Computed values

Ba3ICl5, 2D form | DFT-r2SCAN | conduction-band effective mass: 1.26 m_0
ordered Mg0.5Cd0.5S (No. 166), uniaxial strain ∥ [11-20]: -1.6% | GLLB-SC (remark: doubtful) | conduction-band effective mass: 0.33 m_0
B2NP (No. 187), pressurized to 1 GPa | BLYP+D3(BJ) | conduction-band effective mass: 0.13 m_0
MgCd2Zn3O6 (No. 8), +2.4% biaxial strain parallel to (100) | mBJ | conduction-band effective mass: 0.34 m_0
Na2TaAsO6 (No. 148) | DFT (LDA) | conduction-band effective mass: 0.45 m_0
ordered GaP0.625As0.375 (No. 6) | GLLB-SC | conduction-band effective mass: 0.18 m_0
Ga3AlPAs3 (Cm), +0.8% biaxial strain in the (010) plane | DFT-PBEsol | conduction-band effective mass: 0.07 m_0
GeSi4 (R3m), +3% uniaxial strain along [0001] | DFT (LDA) | conduction-band effective mass: 0.28 m_0
NaBeAs (No. 216) | DFT-PBE | conduction-band effective mass: 0.37 m_0
ordered Ge0.5Si0.5O2 (No. 216) | DFT-r2SCAN | conduction-band effective mass: 0.50 m_0
Tl2Ga2SeTe3 (No. 42) | DFT-PBEsol (remark: doubtful: the gap is so narrow that the bands may be inverted) | conduction-band effective mass: 0.13 m_0
BaGa2ZrO6 (No. 123), at the lattice parameters of BaAl2ZrO6 | DFT-PBEsol | conduction-band effective mass: 0.56 m_0